DFT (PBEsol) run on ordered W₀.₁₂₅Mo₀.₈₇₅ in P4/mmm, #123, point defect Mo_W⁰, tungsten-rich, 32 atoms/cell finished: formation energy = 0.02 eV
DFT (r2SCAN) run on Cu3Sn in I4/mmm, neutral C interstitial, 32-atom cell, Sn-rich finished: formation energy = 3.19 eV
PET-OMat-S (machine-learned potential) run on Sc₂GeN in R-3m, #166, point defect v_Sc⁰, 28-atom cell, chemical potentials of the pure elements finished: formation energy = 3.11 eV
DFT (r2SCAN) run on Ag₇Cu in Cmmm, #65, point defect v_Ag⁰ (next to 12 Ag), silver-rich, 32 atoms/cell finished: formation energy = 0.81 eV